First-principles data

- SiO2(101) (α-cristobalite, 4.9 single silanols/nm²), reaction Zn-O-H* + Ti(OMe)4 → Zn-O-Ti(OMe)3* + MeOH (next cycle's ligand exchange; following O-H* + ZnMe2 → O-ZnMe* + CH4 and then O-ZnMe* + H2O → O-Zn(OH)* + CH4; the grafted Zn is bonded to one O and one OH of the surface), A_cell = 1.63 nm²: HSE06-D3(BJ)//r2SCAN+rVV10 (remark: r2SCAN+rVV10 missed its lab check on barriers) activation barrier (from the adsorbed state) 0.80 eV, transition-state energy (relative to the separated reactants) -0.90 eV, reverse barrier (from the adsorbed products) 0.51 eV, overall barrier (largest rise from any state to a later one, desorption included) 1.06 eV
- otherwise H-saturated Ge(001)(2×1), reaction SiH2Br2(g) → SiH2Br* + Br* (dissociative adsorption) at the two atoms of one dimer (bare Ge and bare Ge), in-plane supercell area 2.56 nm²: RPBE//r2SCAN+rVV10 (remark: r2SCAN+rVV10 missed its lab check on barriers; a barrierless path may exist) activation barrier (from the adsorbed state) 0.29 eV, transition-state energy (relative to the separated reactants) 0.33 eV, reverse barrier 1.23 eV, overall barrier (largest rise from any state to a later one) 0.33 eV
- otherwise H-covered InN(0001), reaction H2O(g) + C2H5* → OH* + C2H6(g) (exchange with a surface group; the molecule's H atom bonds to the surface group's C atom, and the rest of the molecule stays on the surface) at a surface In atom, H on three top atoms in four, a neighbouring In bears H, 1.30 nm² cell: r2SCAN+rVV10 (remark: not checked against measurements) activation barrier (from the adsorbed state) 0.86 eV, transition-state energy (relative to the separated reactants) -0.30 eV, reverse barrier (from the adsorbed products) 0.93 eV
- Si(001)-(2×1), bare except at the reaction site, reaction I* + H* → HI(g) (recombinative desorption) at facing atoms of two dimer rows (Si-I and Si-H), in-plane supercell area 2.36 nm²: HSE06-D3(BJ)//r2SCAN+rVV10 (remark: r2SCAN+rVV10 missed its lab check on barriers; a spin crossing wasn't calculated; a state with two lone dangling bonds may have a lower, spin-polarized form; no saddle was found) activation barrier 2.84 eV
- amorphous silicon oxycarbide with 9% C and no H (modelled as Si42C10O64), reaction Si-O + CH3OH → Si-OCH3 + H-O of one molecule with one Si-O bond, at one 1.67 Å bond picked for a low transition state, with the attacked Si bonded to 4 O, and the leaving O to 2 Si at an angle of 133° to the bond: PBE0-D3(BJ) on r2SCAN+rVV10 geometries (remark: barely checked against measurements; the glass is a bond-switching model; other bonds change too; probably about 0.2 eV too low, to judge by coupled cluster on molecules; includes the molecule's move from another atom, where it may react more easily) activation barrier (from the molecule's lowest state beside the bond) 0.48 eV
- hydroxylated m-HfO2(-111) (2.3 terminal OH nm⁻², 2.3 bridging OH nm⁻²), reaction O-Zr(NMe2)3* + H2O → O-Zr(NMe2)2(OH)* + HNMe2 (co-reactant's ligand exchange; following O-H* + Zr(NMe2)4 → O-Zr(NMe2)3* + HNMe2; the grafted Zr is bonded to two O of the surface), in-plane supercell area 1.31 nm²: rev-vdW-DF2//r2SCAN+rVV10 (remark: r2SCAN+rVV10 missed its lab check on barriers; the barrier may be largely the molecule's release from another site) activation barrier (from the adsorbed state) 1.30 eV, transition-state energy (relative to the separated reactants) 0.12 eV, reverse barrier (from the adsorbed products) 1.16 eV
- (0001) surface of α-Al2O3, hydroxylated with 15.3 bridging OH per nm², reaction O-H* + Sn(tBu)(NMe2)3 → O-Sn(tBu)(NMe2)2* + HNMe2 (first ligand exchange), A_cell = 1.37 nm²: HSE06-D3(BJ)//r2SCAN+rVV10 (remark: r2SCAN+rVV10 missed its lab check on barriers; a lower path may exist) activation barrier (from the adsorbed state) 0.98 eV, transition-state energy (relative to the separated reactants) -0.24 eV, reverse barrier (from the adsorbed products) 0.00 eV
- (100) HfF4 surface, ligand transfer F* + Ti(NMe2)4 → NMe2* + TiF(NMe2)3, which hands NMe2 to a top Hf atom (originally bonded to 6 F), 1.52 nm² slab cell: RPBE//r2SCAN+rVV10 (remark: r2SCAN+rVV10 missed its lab check on barriers; a higher saddle may lie on the way; a lower path may exist) activation barrier (from the adsorbed state) 0.07 eV, transition-state energy (relative to the separated reactants) 0.56 eV, reverse barrier (from the adsorbed products) 0.20 eV
- H-terminated Ge(001)-(2×1), reaction GeH4(g) + H* → GeH3* + H2(g) (exchange with a surface group; the molecule's Ge atom gives one of its own H atoms to the leaving group, and takes the surface's) at a surface Sn atom next to Ge, in-plane supercell area 2.56 nm²: rev-vdW-DF2//r2SCAN+rVV10 (remark: not checked against measurements) activation barrier (from the adsorbed state) 1.93 eV, transition-state energy (relative to the separated reactants) 1.75 eV, overall barrier (largest rise from any state to a later one, desorption included) 1.93 eV
- H-terminated 4H-SiC(000-1) (one H per surface C atom), etch step (*Si)3CH + HF(g) → (*Si)3CF + H2(g) (HF replacing H), A_cell = 0.98 nm²: RPBE//r2SCAN+rVV10 (remark: r2SCAN+rVV10 missed its lab check on barriers; on the hexagonally stacked one of this polytype's two terraces) activation barrier (from the adsorbed state) 3.94 eV, transition-state energy (relative to the separated reactants) 3.97 eV, reverse barrier (from the adsorbed products) 2.52 eV
- diamond(100)-(2×1), with one F on each dimer atom, etch step (*C)2CF2 + H(g) → (*C)CHF2 + *C• (H• breaking the C-C back bond; once the site has reacted with 1 F2), 1.01 nm² cell: ωB97M-V//r2SCAN+rVV10 (remark: r2SCAN+rVV10 missed its lab check on barriers; semilocal DFT tends to lower or remove radicals' barriers) activation barrier (from the adsorbed state) 1.77 eV, transition-state energy (relative to the separated reactants) 1.78 eV, reverse barrier 3.83 eV, overall barrier (largest rise from any state to a later one) 1.78 eV
- monolayer WS2, etch step O3(g) → O (on 1 S) + O2 (near the surface, with no covalent bond to it) (O3 breaking its O-O bond), 1.39 nm² cell: RPBE//r2SCAN+rVV10 (remark: not checked against measurements; a spin crossing wasn't calculated) activation barrier (from the adsorbed state) 0.76 eV, transition-state energy (relative to the separated reactants) 0.86 eV, overall barrier (largest rise from any state to a later one) 0.86 eV
- β-Si3N4(0001) with 6.0 NH2 and 6.0 NH per nm², reaction N-AlMe(OiPr)* + N2H4 → N-Al(OiPr)(NHNH2)* + CH4 (co-reactant's ligand exchange; following N-H* + AlMe2(OiPr) → N-AlMe(OiPr)* + CH4; the grafted Al is bonded to one N and two NH2 of the surface), 1.50 nm² cell: RPBE//r2SCAN+rVV10 (remark: r2SCAN+rVV10 missed its lab check on barriers; a lower path may exist) activation barrier (largest rise from a minimum to a saddle) 1.56 eV, transition-state energy (relative to the separated reactants) 0.82 eV, reverse barrier (largest rise from a minimum to a saddle) 2.04 eV
- a-AlF3, ligand transfer F* + Sn(acac)2 → acac* + SnF(acac), which hands acac to a top Al atom (originally bonded to 5 F), 1.39 nm² slab cell: ωB97M-V//r2SCAN+rVV10 (remark: r2SCAN+rVV10 missed its lab check on barriers; a higher saddle may lie on the way; a lower path may exist; one site of one small amorphous model; the barrier may be largely the molecule's release from another site; the saddle may be that of another motion) activation barrier (from the adsorbed state) 2.27 eV, transition-state energy (relative to the separated reactants) -0.09 eV, reverse barrier (from the adsorbed products) 1.29 eV
- bare α-MoO3(010), ligand transfer O* + CH3COCl → O-CO(CH3)* + Cl*, which hands Cl to a top Mo atom (originally bonded to 6 O), 1.29 nm² cell: RPBE//r2SCAN+rVV10 (remark: not checked against measurements; the slab may be too thin) activation barrier (from the adsorbed state) 1.72 eV, transition-state energy (relative to the separated reactants) 2.01 eV, reverse barrier 0.43 eV, overall barrier (largest rise from any state to a later one) 2.01 eV
- bare TiN(100), reaction H2S → SH* + H* (dissociative adsorption), 1.16 nm² cell: RPBE//r2SCAN+rVV10 (remark: r2SCAN+rVV10 missed its lab check on barriers; its electronic state is in doubt) activation barrier (from the adsorbed state) 0.22 eV, transition-state energy (relative to the separated reactants) 0.19 eV, reverse barrier 0.33 eV
- hydroxylated monoclinic ZrO2(001) surface with a bridging OH density of 7.5 nm⁻², reaction O-H* + Ta(NMe2)5 → O-Ta(NMe2)4* + HNMe2 (first ligand exchange), in-plane supercell area 1.07 nm²: RPBE//r2SCAN+rVV10 (remark: r2SCAN+rVV10 missed its lab check on barriers; crowded by its periodic images) activation barrier (from the adsorbed state) 0.85 eV, transition-state energy (relative to the separated reactants) 1.83 eV, reverse barrier (from the adsorbed products) 1.01 eV
- β-ZrF4 (-111) surface, ligand transfer F* + SiBr4 → Br* + SiFBr3, which hands Br to a top Zr atom (originally bonded to 6 F), 1.80 nm² slab cell: r2SCAN+rVV10 (remark: this method missed its lab check on barriers) activation barrier (from the adsorbed state) 0.87 eV, transition-state energy (relative to the separated reactants) 0.36 eV, reverse barrier (from the adsorbed products) 1.20 eV, overall barrier (largest rise from any state to a later one, desorption included) 0.87 eV
- hydroxylated β-Ga2O3(010), with 5.8 terminal OH and 5.8 bridging OH per nm², reaction O-ZnMe* + H2O → O-Zn(OH)* + CH4 (co-reactant's ligand exchange; following O-H* + ZnMe2 → O-ZnMe* + CH4; the grafted Zn is bonded to one O and two OH of the surface), 1.37 nm² cell: HSE06-D3(BJ)//r2SCAN+rVV10 (remark: r2SCAN+rVV10 missed its lab check on barriers) activation barrier (from the adsorbed state) 1.18 eV, transition-state energy (relative to the separated reactants) 0.41 eV, reverse barrier (from the adsorbed products) 0.52 eV
- clean InP(110), reaction Zn(C2H5)2(g) → ZnC2H5* + C2H5* (dissociative adsorption; ZnC2H5 goes to the P atom and C2H5 to the In atom) at two bonded surface atoms (bare In and bare P), 1.47 nm² cell: RPBE//r2SCAN+rVV10 (remark: r2SCAN+rVV10 missed its lab check on barriers; a lower path may exist) activation barrier (from the adsorbed state) 0.04 eV, transition-state energy (relative to the separated reactants) 0.36 eV, reverse barrier 0.75 eV, overall barrier (largest rise from any state to a later one) 0.36 eV
- a-InGaZnO4 at a surface coverage of 6.9 OH/nm², reaction O-H* + Si2H6 → O-SiH3* + SiH4 (first ligand exchange), A_cell = 1.16 nm²: r2SCAN+rVV10 (remark: this method missed its lab check on barriers; one patch of a glass that a learned potential made) activation barrier (from the adsorbed state) 1.06 eV, transition-state energy (relative to the separated reactants) 0.51 eV, reverse barrier (from the adsorbed products) 1.99 eV, overall barrier (largest rise from any state to a later one, desorption included) 1.06 eV
- clean Al-adatom AlN(000-1)-(2×2) surface, reaction C3H8(g) → CH(CH3)2* + H* (dissociative adsorption; CH(CH3)2 goes to the Al adatom and H to the N rest atom) at an adatom and the nearest rest atom (bare Al and bare N), in-plane supercell area 1.00 nm²: rev-vdW-DF2//r2SCAN+rVV10 (remark: r2SCAN+rVV10 missed its lab check on barriers) activation barrier (from the adsorbed state) 1.03 eV, transition-state energy (relative to the separated reactants) 0.50 eV, reverse barrier 2.66 eV
- (0001) LaF3 surface, ligand transfer F* + SiCl3(CH3) → Cl* + SiFCl2(CH3), which hands Cl to a top La atom (originally bonded to 9 F), 1.33 nm² slab cell: ωB97M-V//r2SCAN+rVV10 (remark: r2SCAN+rVV10 missed its lab check on barriers; other bonds change too) activation barrier (from the adsorbed state) 0.24 eV, transition-state energy (relative to the separated reactants) -0.44 eV, reverse barrier (from the adsorbed products) 0.97 eV, overall barrier (largest rise from any state to a later one, desorption included) 0.74 eV
- Si0.5Ge0.5(100)-(2×1), with one H on each dimer atom, etch step (*Si)GeF3 + HF(g) → *SiH + GeF4(g) (HF breaking the last Ge-Si back bond; once the site has reacted with 2 HF), at the Ge that starts bonded to F at 1.73, F at 1.75, F at 1.75 and Si at 2.39 Å, whose 2.39 Å bond breaks, 1.22 nm² cell: HSE06-D3(BJ)//r2SCAN+rVV10 with a CCSD(T) cluster correction (remark: r2SCAN+rVV10 missed its lab check on barriers; one random arrangement of the alloy) activation barrier (from the adsorbed state) 2.48 eV, transition-state energy (relative to the separated reactants) 2.13 eV
- OH-terminated amorphous Ta2O5 (4.7 OH/nm²), reaction O-Hf(NMe2)3* + H2O → O-Hf(NMe2)2(OH)* + HNMe2 (co-reactant's ligand exchange; following O-H* + Hf(NMe2)4 → O-Hf(NMe2)3* + HNMe2; the grafted Hf is bonded to one O and one OH of the surface), in-plane supercell area 1.27 nm²: rev-vdW-DF2//r2SCAN+rVV10 (remark: r2SCAN+rVV10 missed its lab check on barriers; a barrierless path may exist; a lower path may exist; one patch of a glass that a learned potential made; the starting surface has a lower form) activation barrier (from the adsorbed state) 0.00 eV, transition-state energy (relative to the separated reactants) -0.67 eV
- bare GaAs (110) slab subjected to +1.5% in-plane strain, reaction AsH3(g) → AsH2* + H* (dissociative adsorption; AsH2 goes to the Ga atom and H to the As atom) at two bonded surface atoms (bare Ga and bare As), in-plane supercell area 1.39 nm²: RPBE//r2SCAN+rVV10 (remark: r2SCAN+rVV10 missed its lab check on barriers) activation barrier (from the adsorbed state) 1.13 eV, transition-state energy (relative to the separated reactants) 1.08 eV, reverse barrier 1.23 eV
- TiO2 (amorphous), reaction Ti-O + H2S → Ti-SH + H-O of one molecule with one Ti-O bond, for one representative 2.17 Å Ti–O bond, attacked Ti coordinated by 6 O, leaving O by 3 Ti, at 102° and 112° to the breaking bond: r2SCAN+rVV10 (remark: barely checked against measurements; a learned potential made the glass; other bonds change too; probably about 0.2 eV too low, to judge by coupled cluster on molecules; the search is unsure in glasses with a metal; next to no barrier is left with zero-point energy; the attacked bond doesn't fully break) activation barrier (from the molecule's lowest state beside the bond) 0.11 eV
- clean InAs(110) surface, etch step (*As)2(*AsCl)InCl → the surface without it + InCl(g) (InCl leaving; once the site has reacted with 1 Cl2), 1.57 nm² slab cell: r2SCAN+rVV10 (remark: not checked against measurements; it's only for a move to another site; other bonds change too; the saddle covers only part of the step; the saddle may be that of another motion) activation barrier 2.03 eV, reverse barrier (from the adsorbed products) 0.54 eV, overall barrier (largest rise from any state to a later one, desorption included) 2.52 eV
- Nb2O5 (amorphous), reaction Nb-O + CH3OH → Nb-OCH3 + H-O of one molecule with one Nb-O bond, for the bond with the lowest-energy transition state found: rev-vdW-DF2 on r2SCAN+rVV10 geometries (remark: barely checked against measurements; a learned potential made the glass; probably about 0.2 eV too low, to judge by coupled cluster on molecules; the search is unsure in glasses with a metal; the attacked bond doesn't fully break) activation barrier (from the molecule's lowest state beside the bond) 0.29 eV
- bare MgO(100), etch step COF2(g) → COF (on 1 Mg and 1 O) + F (on 2 Mg), with the surface's Mg-O parted (COF2 breaking its C-F bond), 1.41 nm² cell: RPBE//r2SCAN+rVV10 (remark: not checked against measurements; a lower path may exist; the path starts from an adduct; the saddle covers only a later part of the step; the saddle may be that of another motion) activation barrier (from the start of the path) 0.31 eV, transition-state energy (relative to the separated reactants) -0.18 eV